acetylacetone (enol) adsorbed on a free monolayer of h-BN (coverage 0.74 × 10¹⁴ cm⁻², molecular state) was studied in r²SCAN+rVV10, where its surface preparation energy (distortion to the adsorption geometry) equals 0.01 eV, its ΔE_def of the adsorbate equals 0.01 eV, its adsorbate-slab interaction energy, excluding deformation energies equals -0.55 eV and its dispersion component of the adsorption energy from the nonlocal correlation functional equals -0.33 eV. The reaction H* + H* → H2(g) (recombinative desorption) at neighbouring atoms of two dimers in one row (Si-H and Si-H) on H-covered Si(001)-2×1, calculated in a cell of four dimers (1.18 nm² supercell) was studied in r²SCAN+rVV10 (remark: not checked against measurements), where its reaction energy including product desorption equals 2.31 eV, its energy change of reaction up to the adsorbed products equals 2.27 eV and its E_des (product) equals 0.04 eV. Within DD-PBE0, the N_O defect in amorphous InGaZnO4 (3-fold O site, pre-defect distances 1.83/1.85 Å to Ga and 1.96 Å to Zn) (remark: a learned potential made the glass; not checked against measurements, and a related check on crystals missed; a single hole may be bound too weakly; one site in one model) is found to have a (0/+1) donor level below the conduction band of 1.78 eV, a (−1/0) acceptor level below the conduction band of 0.93 eV, a (0/+1) donor level above the valence band of 1.73 eV and a (−1/0) acceptor level above the valence band of 2.58 eV. Within DD-r²SCAN, a tin dopant on an aluminum site (Sn(Al)) in wurtzite AlN (space group P6_3mc) (global-minimum configuration found for each charge state) (remark: not checked against measurements) is found to have a minimum principal component of the elastic dipole tensor, charge state +1, Fermi level at the valence band maximum (positive for expansion) of 6.7 eV, an intermediate principal value of the elastic dipole tensor (positive = expansive) for charge state +1, Fermi level at the VBM of 6.7 eV and a maximum principal elastic dipole, charge +1, E_F − E_VBM = 0 (positive for expansion) of 16.1 eV. the gas-phase dissociative ionization e⁻ + InEt → In + C2H5⁺ + 2 e⁻ was studied in r²SCAN-D4//ωB97X-D3(BJ) (remark: not checked against measurements), where its thermochemical threshold at 0 K equals 10.01 eV. Within DFT-r2SCAN, the (0001) surface of WC (space group P-6m2) (WC-type structure, 17.0 Å slab, with a stepped cut in a cell of 5.82 × 5.82 Å at 60°, on one of the slab's two faces, for the C atom 0.02 Å below the outermost atom) is found to have a QTAIM atomic charge of -0.87 e and a closest C–C separation of 1.377 Å. Within r²SCAN+rVV10, SF6 on the bare Y2O3(111) surface, bixbyite structure (coverage 0.52 per nm², reacted: split into SF4 (on Y) and 2 × F (on Y), 2 S-F bonds opened) (remark: not checked against measurements; other products may be lower) is found to have a reactive adsorption energy relative to the gas-phase molecule (negative = exothermic) of -1.75 eV. the displacement of 2 H2O from aqueous [Bi(H2O)8]³⁺ by one C2H7NO to form [Bi(C2H8NO)(OH)(H2O)5]³⁺ (ligand, in any protonation state: ethanolamine) was studied in ωB97M-V/SMD//B3LYP-D4 with 12 explicit outer waters plus a DLPNO-CCSD(T) correction found without them (remark: the same calculation in ωB97M-V/SMD missed its lab check; the method's mean absolute error on like measurements is 2.3 log units), where its log₁₀ K_bind (25 °C) equals 6.9. Within transition-state theory on optB88-vdW//r²SCAN+rVV10, tetrakis(ethylmethylamido)hafnium adsorbed on a full inhibitor layer of butylphosphonic acid (bound by BuPO3H2 → PC4H10O3* + ½ H2; 5.4 per nm²), less one molecule per cell, on bare W(110) surface (surface cell area 1.48 nm²) (remark: not checked against measurements; the reference layer relaxed to a lower form; with estimated vibrations) is found to have a common logarithm of k_des in s⁻¹ for the molecularly adsorbed species leaving intact at 150 °C of 10.2 and a common logarithm of k_des in s⁻¹ for the molecularly adsorbed species leaving intact at 250 °C of 12.2. Within DFT-r2SCAN, H interstitial in 4:2:3 (In:Ga:Zn) amorphous In-Ga-Zn oxide (Δμ = 0 relative to ½H2, E_F = CBM, sample 4 with 168 atoms) (remark: a learned potential made the glass; not checked against measurements; includes a lasting rearrangement of the glass) is found to have a minimum E_form over sites (q = -1, hydroxyl next to 2 trapped electrons) of 0.45 eV. Within r²SCAN+rVV10, one W atom on free-standing pristine monolayer 1H-MoSe2 (remark: this method missed its lab check; a lower state that displaces an atom of the sheet isn't counted) is found to have a −ΔE_ads at the most stable site, relative to the free atom of 3.00 eV and an adsorption energy at the most stable site relative to bulk W, negative if more stable than the bulk of 5.36 eV. polar orthorhombic (Pca21) ZrO2 with Cr on 12.5% of the cation sites and compensating vacancies on 3.12% of the O sites (at zero stress, single quasirandom Zr28Cr4O62 supercell without domain walls, tensor axes: 1 long axis, 3 along P (P = 0 in fluorite)) was studied in DFT-HSE06 (remark: not checked against measurements), where its e33 equals -1.04 C/m², its e31 equals -1.17 C/m², its e32 equals -1.32 C/m², its e15 equals -0.14 C/m² and its e24 equals 0.58 C/m². A zinc dopant on a carbon site (Zn(C)) in 4H-CSi (space group P6_3mc) (4H polytype, 1×10²⁰ cm⁻³ neutral defects on hexagonal C sites, 2 unpaired electrons each) was studied in r²SCAN + T-matrix and Boltzmann transport (remark: this method missed its lab check; leaves out scattering by the defect's spin or reorientation), where its average phonon-defect scattering rate at 2 THz equals 2.4 ns⁻¹, its average phonon-defect scattering rate at 3 THz equals 29 ns⁻¹, its average phonon-defect scattering rate at 4 THz equals 550 ns⁻¹, its average phonon-defect scattering rate at 6 THz equals 310 ns⁻¹, its average phonon-defect scattering rate at 8 THz equals 180 ns⁻¹ and its average phonon-defect scattering rate at 12 THz equals 150 ns⁻¹. Within DFT-HSE06, Ag on Hf's site in monoclinic HfO2 (space group P21/c) (net spin 1 μB at charge 0 and 0 μB at charge -1) (remark: one charge is never the lowest (negative U); such values missed their lab check) is found to have an energy of the effective phonon mode at charge 0, 1D configuration coordinate for the 0/-1 transition of 28 meV, a ΔE_rel at q = -1, initial geometry q = 0 of 1.48 eV, a Huang–Rhys factor for lattice relaxation after the charge-state change 0 → -1, evaluated in charge state -1 of 44, an energy of the effective phonon mode at charge -1, 1D configuration coordinate for the 0/-1 transition of 30 meV and an emission bandwidth at 0 K for electron capture by a center of charge 0 of 0.58 eV. a single Co adatom on one layer of pseudomorphic Pd on Mo(110) was studied in transition-state theory on r²SCAN+rVV10 (remark: not checked against measurements; the added element's arrangement is assumed), where its hopping rate per path in the easiest direction at 25 °C equals 2e+06 s⁻¹, its hopping rate per path in the easiest direction at 100 °C equals 3.4e+07 s⁻¹, its hopping rate per path in the easiest direction at 250 °C equals 8.7e+08 s⁻¹ and its hopping rate per path in the easiest direction at 400 °C equals 5.3e+09 s⁻¹. Within HSE06 on r²SCAN geometries, a Ga atom (bonded to 4 O; 3.16 Å from the defect) at an O vacancy holding one H (charge +1; as H on metal; the missing O was bonded to 2 In and 1 Ga; nearest metals Ga at 1.8 Å, In at 2.1 Å, In at 2.2 Å, Ga at 3.1 Å and Ga at 3.2 Å) in a-In–Ga–Zn–O with cation ratio In:Ga:Zn = 1:3:2 (remark: such values missed their lab check; a learned potential made the glass) is found to have a nuclear quadrupole coupling constant C_Q of ⁷¹Ga of 18.0 MHz. cyclo[C(CH2)CHCHCHCH](ads) on Rh(211) was studied in rev-vdW-DF2, where its shortest C–Rh bond length between adsorbate and surface equals 2.10 Å and its longest C–C bond in the adsorbed species equals 1.48 Å. Within r²SCAN-D4//ωB97X-D3(BJ), the gas-phase dissociative ionization e⁻ + n-C6H14 → nPr⁺ (rearranged) + nPr + 2 e⁻ (parent molecule: hexane) is found to have a thermochemical threshold at 0 K of 10.57 eV. perovskite-phase SrTiO3 ((111)-oriented film under -2% biaxial strain, space group P-1, pseudocubic setting with a ≤ b ≤ c) was studied in r²SCAN+rVV10 (remark: this method missed its lab check; r2SCAN+rVV10 missed a lab check of how strain shifts anatase's soft mode; omits the quantum motion that keeps real SrTiO3 non-polar), where its polar soft-mode frequency ω_SM along a equals 77 cm-1, its b-axis soft-mode frequency equals 77 cm-1, its polar soft-mode frequency ω_SM along c equals 77 cm-1, its soft-mode dielectric strength normalised to the sum over all polar phonons (E ∥ a) equals 0.65, its soft-mode fraction of the ionic dielectric constant along b equals 0.55 and its soft-mode fraction of the ionic dielectric constant along c equals 0.35. The etch step (*N)2(*NH)SiF + HF(g) + H2O(g) → (*N)2SiF2···*NH2 + H2O(g) (HF adding across the Si-N back bond (to *NH), with H2O as the proton's relay) on β-Si3N4(0001) surface with 6.0 F atoms and 6.0 NH groups per nm² (cell area 1.50 nm²) was studied in rev-vdW-DF2//r²SCAN+rVV10 (remark: r2SCAN+rVV10 missed its lab check on barriers), where its activation energy from the adsorbed state equals 1.32 eV, its TS energy relative to isolated reactants equals 0.39 eV and its transition-state energy relative to the adsorbed products equals 0.42 eV. Within r²SCAN+rVV10, a substrate-free Hf0.5Zr0.5O2 film 6 cation layers thick, cut parallel to the (110) plane of the tetragonal P42/nmc crystal (indexed with a = 3.6 Å, b = 3.6 Å, c = 5.2 Å, alternating Hf/Zr layers, coverage of 1 HF per 26 Å² surface cell on each side) (remark: the same calculation in HSE06 missed its lab check; it may have no barrier to the lower form; sensitive to the arrangement of H; only metastable; the k-mesh can miss a band edge) is found to have a depth of the bulk valence band maximum below the average of the two surface vacuum levels of 8.14 eV. the gas-phase dissociation Y(MeCp)2 → Y(MeCp) + MeCp was studied in B2GP-PLYP-D3(BJ)//ωB97X-D3(BJ) (remark: not checked against measurements; a ground state's spin is unsure), where its BDE(0 K) equals 4.19 eV. Within DFT-HSE06, O-deficient site (V_O) with added N close to the a-SiO2/a-InGaZnO4 interface (in the amorphous InGaZnO4, 0.8 Å away from interface 1) (remark: one site in one model; the glass itself may hold the carrier; includes a wider rearrangement of the stack; this method missed its lab check) is found to have a (+3/0) charge transition level above the a-InGaZnO4 VBM of 2.08 eV. Within HSE06 on r²SCAN+rVV10 geometries, a freestanding ZnO thin film with (0001) orientation and 3 cation layers derived from the wurtzite structure (P63mc) (2×2 slab, F⁻ on the positive side and H⁺ on the negative side, each at a coverage of 2 per 36 Å²) (remark: not checked against measurements; sensitive to the arrangement of H) is found to have a ΔE_vac (P+ surface minus P− surface) of 1.72 eV. Antisite disorder in RhSi (space group Pnma) (long-range order parameter 0.76, where 1 is ordered and 0 random, atoms at rest, averaged over directions) was studied in LDA + Kubo-Greenwood on PBEsol geometries (remark: not checked against measurements; the host has few or slow carriers, so it may be off severalfold; the lattice partly rebuilt itself on relaxing; a cell changed shape, which a film might not allow), where its residual resistivity ρ_0 equals 270 micro-ohm cm. Within rev-vdW-DF2, the reaction EtCpH* → (EtCp)* + H* on Co/Si-terminated CoSi2(110) (EtCpH: 1-ethylcyclopentadiene) is found to have a C-H bond length in the transition state (breaking bond) of 1.70 Å, a rigid-slab imaginary frequency at the first-order saddle point, given as a positive number of 853 cm-1, a q_Bader(ads) at the TS of -2.33 e and a zero-point vibrational energy correction to the forward reaction barrier of -0.16 eV. A vacancy–fluorine defect pair (Vac(O)–F(O)) in bixbyite In2O3 (charge +1, atom: F with 4 In at 2.21 to 2.52 Å and 5 O at 2.72 to 2.84 Å, part of the defect) was studied in PBEsol ΔSCF on r²SCAN geometries (remark: such values missed their lab check, which had only other elements), where its F 1s XPS chemical shift vs. F on the O site (q = +1) equals -0.21 eV. the third intermediate in the aqueous cleavage of the Si-N bond of Si(OH)3-NH2 (a cluster model of silicon nitride) by water (6 further explicit waters, in pure water, associative path; at this point: adduct) was studied in B3LYP-D4/C-PCM, where its length of the Si–N bond to the leaving group equals 1.985 Å. Within r²SCAN+rVV10//rev-vdW-DF2, the reaction C2H5* + O* → CH3CH* + OH* on Ru(10-11) (remark: not checked against measurements) is found to have a ΔE of reaction with adsorbates at infinite separation of 0.05 eV. the reaction TiCpCl2* → TiCl2* + (Cp)* on Al-terminated Al3Ti(110) was studied in harmonic transition-state theory on rev-vdW-DF2 (remark: this method missed its lab check on barriers; DFT didn't follow the whole path; an earlier saddle may be higher), where its log10 of the forward rate constant in s⁻¹ at 200 °C equals -0.5, its log10 of the forward rate constant in s⁻¹ at 300 °C equals 2.1, its log10 of the forward rate constant in s⁻¹ at 400 °C equals 3.8 and its log₁₀(k_−1/s⁻¹), reverse step, per site with θ = 1 for each reacting adsorbate, T = 300 °C equals 7.3. Within DFT-r2SCAN, an O atom (bonded to 1 In, 1 Ga and 1 Zn; 2.84 Å from the defect) at an O vacancy (charge +2; the missing O was bonded to 3 Ga; nearest metals Ga at 2.5 Å, Ga at 2.6 Å, Ga at 2.8 Å, Zn at 3.5 Å and Ga at 3.6 Å) in a-In–Ga–Zn–O with cation ratio In:Ga:Zn = 1:2:1 (remark: not checked against measurements; a learned potential made the glass; includes a lasting rearrangement of the glass; without the cell's charged background, about 0.2 eV higher per unit of positive charge; with the core hole its sign may differ) is found to have an O 1s BE shift (initial state only) vs. mean O BE of the defect-free film of 0.04 eV and a change in the atom's initial-state O 1s binding energy on introducing the defect of 0.20 eV. Within scalar-relativistic ωB97M-V, a two-atom system of uncharged V and Bi in free space (collision treated classically, repulsive wall only, lowest state found, as a function of relative translational energy) (remark: not checked against measurements) is found to have a diffusion cross-section Q⁽¹⁾ at E = 100 eV of 5.03 Å², a diffusion cross-section Q⁽¹⁾ at E = 300 eV of 3.09 Å², a diffusion cross-section Q⁽¹⁾ at E = 1000 eV of 1.66 Å² and a diffusion cross-section Q⁽¹⁾ at E = 3000 eV of 0.890 Å².